Computed values

With AM05, we obtain for V2AlGaO6 [R3, rhombohedral] (remark: doubtful: it includes the strain energy of another functional's geometry) a formation energy referenced to the R-3 phases of VAlO3 and VGaO3 of 2.771 meV per atom.